a-In-Ga-O (cation ratio In:Ga = 2:1), O atom (neighbours Ga at 1.88 Å (which has 5 O), In at 2.05 Å (6 O), In at 2.18 Å (6 O); 2.75 Å from the defect) at interstitial H (charge -1; as H on metal; nearest metals Ga at 1.5 Å, Ga at 2.6 Å, Ga at 2.9 Å, In at 2.9 Å and In at 3.3 Å); HSE06 on r2SCAN geometries (remark: such values missed their lab check; a learned potential made the glass; usually not the lowest form at this charge; includes a lasting rearrangement of the glass); oxygen-17 quadrupolar coupling C_Q 3.97 MHz; electric field gradient asymmetry parameter 0.56
aqueous cleavage of the Si-O bond of Si(CH=CH2)(OH)2-OSiH3 (a cluster model of a low-k film or a silane's monolayer) by water, 3 further explicit waters, in pure water, associative path; LC-ωPBE-D3(BJ)/SMD//B3LYP-D4 (remark: this method missed its lab check); Gibbs free energy barrier at 25 °C (largest rise from the reactants or any preceding minimum) 99.4 kJ/mol; log10 k (Eyring, per bond, k in s⁻¹, 25 °C, pure water) -4.6
B2 PdSc; RPBE + Boltzmann transport (remark: the same calculation in r2SCAN missed its lab check; the phonons aren't converged); resistivity due to electron-phonon scattering at 295 K 10.4 uOhm cm; resistivity due to electron-phonon scattering at 373 K 13.3 uOhm cm; resistivity due to electron-phonon scattering at 673 K 24.3 uOhm cm
non-crystalline Ga2O3, Ga atom (bonded to 5 O; to 4 O without the defect; 3.90 Å from the defect) at an O vacancy (charge 0; the missing O was bonded to 3 Ga; nearest metals Ga at 1.6 Å, Ga at 1.6 Å, Ga at 1.9 Å, Ga at 3.4 Å and Ga at 3.5 Å); r2SCAN (remark: not checked against measurements; a learned potential made the glass; with the core hole its sign may differ); initial-state ΔBE(Ga 1s) vs. the Ga mean in the defect-free film 0.20 eV; Ga 1s BE shift (initial state only, same atom, defective minus pristine) -0.09 eV
a free-standing (112) film of 6 cation layers cut from anatase (I41/amd) TiO2, with 1 H2O taken up on each face per 29 Å² cell; HSE06 on r2SCAN+rVV10 geometries (remark: not checked against measurements; sensitive to the arrangement of H; the k-mesh can miss a band edge); average bulk-based EA of the two surfaces 4.42 eV
the reaction Si2Cl6* → 2 SiCl3* on Si-terminated C54-TiSi2(111); RPBE//rev-vdW-DF2 (remark: only an estimate, as no saddle converged); transition-state energy relative to the gas-phase reactant 1.91 eV
interfacial Si dangling bond (O₂Si back-bonds) at the Si(111)/SiO2 interface, 1.4 Å into the amorphous SiO2 from interface 1, total charge +1, reaction: Si-H + H on an anion → bare Si + H2; r2SCAN + harmonic transition-state theory (remark: one path at one site in one model; only H's modes are counted; no tunnelling; the same calculation in HSE06 missed its lab check); ratio of reverse rate constants for H and D, k_r(H)/k_r(D), at 125 °C 2.4; ratio of reverse rate constants for H and D, k_r(H)/k_r(D), at 400 °C 2.1
a free-standing (112) film of 8 cation layers cut from tetragonal (P42/nmc) HfO2, indexed on a 3.6 × 3.6 × 5.2 Å cell, with 1 HCl taken up on each face per 36 Å² cell; r2SCAN+rVV10 (remark: not checked against measurements; it may have no barrier to the lower form; only metastable); interlayer spacing between cation layers 1 and 2 (numbered from the surface, averaged over both faces) 1.667 angstrom; interlayer spacing between cation layers 2 and 3 (numbered from the surface, averaged over both faces) 1.857 angstrom; interlayer spacing between cation layers 3 and 4 (numbered from the surface, averaged over both faces) 1.814 angstrom; interlayer spacing between cation layers 4 and 5 (numbered from the surface, averaged over both faces) 1.790 angstrom